First-principles data

| crystal | symmetry | case | method | calculated smallest direct gap [eV] |
|---|---|---|---|---|
| Ba3SrZn3F14 | No. 157 | - | HSE12s | 8.120 |
| TiSn3Se8 | - | nanosheet, +0.75% in-plane uniaxial strain perpendicular to the shortest lattice vector | r2SCAN+D3(BJ) | 0.797 |